Simulation summary

Within r2SCAN+U, delafossite CuFeO2 (space group R-3m) (at 300 K) is found to have a median MFP of heat-carrying phonons of 95 nm, a median speed of heat-carrying phonons of 3.8 km/s and a median lifetime of heat-carrying phonons of 24 ps.
AgAl5Se8 (space group P-42m) was studied in r2SCAN + spin-orbit coupling, where its S_undoped(900 K) with DOS scattering equals -917 μV K⁻¹.